First-principles data

r²SCAN run on SnV4S8 (110) in F-43m, no. 216, terminated by S (out of VS), with half a plane of S, V (out of VS), SnV2S4, VS, 2 S, VS and SnV2S4 beneath finished: E_surf = 0.54 J/m²
r²SCAN run on CaPdSi (001) in P21/c, no. 14, Pd-terminated, with Ca beneath finished: E_surf = 1.25 J/m²
r²SCAN run on Ti5Si3C (10-10) in P63/mcm, no. 193, Si-terminated, with Ti beneath finished: E_surf = 2.14 J/m²
r²SCAN run on LaSF in P4/nmm, (100) surface, ending in LaSF over LaSF finished: E_surf = 0.86 J/m²
r²SCAN run on perovskite YTiO3 in Pnma, (001) surface, ending in 2 O over O finished: E_surf = 1.44 J/m²
r2SCAN+rVV10 run on MgCd2Te3 (010) in Cc, no. 9, MgCdTe2-terminated, with Cd2Te2 beneath finished: E_surf = 0.42 J/m²
r²SCAN run on ordered Ga0.5Al0.5O (01-12) in R-3m, no. 166, O-terminated, with GaAl beneath finished: E_surf = 1.43 J/m²
r2SCAN+rVV10 run on MgSnAsP in Cc, (010) surface, ending in Mg over SnAsP finished: E_surf = 0.85 J/m²
r²SCAN run on MoIr3 in P63/mmc, (10-10) surface, ending in 2 Ir over MoIr finished: E_surf = 3.06 J/m²
r²SCAN run on Mg2ZnS3 (010) in Cc, no. 9, MgZnS2-terminated, with Mg2S2 beneath finished: E_surf = 0.61 J/m²
r²SCAN run on potassium hypophosphite (KH2PO2) in C2/c, no. 15, (010) surface plane, terminated by 2 H, with K beneath finished: E_surf = 0.16 J/m²
r2SCAN+rVV10 run on MoSbOF9 (10-1) in P21/c, no. 14, O-terminated, with F, F (out of SbF2), Mo, 2 F, F, F, F, F, O, SbF (out of SbF2), F, SbF2 and Mo beneath finished: E_surf = 0.19 J/m²
r²SCAN run on ordered Hg0.5Zn0.5S (110) in Pmc21, no. 26, HgZnS2-terminated, with HgZnS2 beneath finished: E_surf = 0.32 J/m²
r2SCAN+rVV10 run on cesium tetrabromoaluminate (CsAlBr4) in Pnma, no. 62, (100) surface plane, Br-terminated, with Cs beneath finished: E_surf = 0.18 J/m²
r2SCAN+rVV10 run on C4H14MnN8O6 in P-1, (111) surface, ending in H (out of CH3N) over O, half a plane of H, half a plane of H, half a plane of H, O, N, CH2N (out of CH3N) and CH finished: E_surf = 0.29 J/m²
r²SCAN run on BaSrAg3 in Cmcm, (010) surface, ending in Sr over Ag finished: E_surf = 0.44 J/m²
r2SCAN+rVV10 run on C12H12Cl4Cu2N6 (001) in C2/c, no. 15, H-terminated, with CH, H (out of CuH), C (out of C2H), C, Cl, N, C, CH (out of C2H), Cu (out of CuH), C and NH2Cl beneath finished: E_surf = 0.26 J/m²
r²SCAN run on CaIrIn4 (001) in Pmma, no. 51, Ca-terminated, with 2 In beneath finished: E_surf = 0.93 J/m²
r2SCAN+rVV10 run on NaCl-type barium telluride (210), BaTe-terminated, with BaTe beneath finished: E_surf = 0.56 J/m²
r²SCAN run on MgPdF6 (10-11) in R-3, no. 148, terminated by half a plane of Mg, with F beneath finished: E_surf = 0.77 J/m²
r2SCAN+rVV10 run on C9H9ClCuN5 in P-1, (100) surface, ending in H (out of CNH) over C (out of CH), 2 H (out of C2H3), C2H (out of C2H3), H (out of CH), C, CN (out of CNH) and N finished: E_surf = 0.16 J/m²
r²SCAN run on Sr2Pt3ZnGe4 (112) in P-4m2, no. 115, PtGe-terminated, with Sr2PtZnGe2 beneath finished: E_surf = 0.91 J/m²
r2SCAN+rVV10 run on potassium calcium bromide (KCaBr3) in Pnma, no. 62, (100) surface plane, terminated by 2 Br, with K beneath finished: E_surf = 0.36 J/m²
r²SCAN run on UPtAl (10-10) in P-62m, no. 189, U-terminated, with Pt beneath finished: E_surf = 1.53 J/m²
r²SCAN run on B19 TiAu in Pmma, (100) surface, ending in TiAu over TiAu finished: E_surf = 1.66 J/m²
r²SCAN run on MgH2Se2O8 (001) in P21/c, no. 14, O-terminated, with H, O (out of SeO), Se (out of SeO), O and O beneath finished: E_surf = 0.37 J/m²
r²SCAN run on ordered TiGe0.25Si1.75 (010) in P-1, no. 2, GeSi3-terminated, with 4 Ti beneath finished: E_surf = 1.61 J/m²
r²SCAN run on La3Ta2N6 (101) in I4/mmm, no. 139, terminated by half a plane of La, with N, La and N beneath finished: E_surf = 1.55 J/m²
r²SCAN run on NiPt5 (010) in Cmmm, no. 65, terminated by 2 Pt, with NiPt beneath finished: E_surf = 1.91 J/m²
r2SCAN+U run on Mg4VO5 in I4/m, (110) surface, ending in MgO over MgO and VO finished: E_surf = 1.85 J/m²
r²SCAN run on Ca4Mg3Ag (100) in P4/mmm, no. 123, terminated by half a plane of Ca, with Mg3Ag beneath finished: E_surf = 0.80 J/m²
r²SCAN run on Sr2RhF7 (102) in P21/c, no. 14, F-terminated, with 4 F and SrRh beneath finished: E_surf = 0.62 J/m²